First-principles data

Within DD-PBE0 on HSE06 geometries, a C_O center in monoclinic zirconium oxide (space group No. 14) (charge +1, spin 1/2, on the O site with 3 Zr at a mean 2.09 Å, about C1 symmetry, nucleus: Zr with 6 O at 2.08 to 2.26 Å and 1 C at 2.29 Å, 2.29 Å from the atom with the most spin) (remark: this charge is never the stable one; the isotropic part lacks core polarization) is found to have a ⁹¹Zr dipolar hyperfine term T (A∥ = a_iso + 2T) of -1.82 MHz.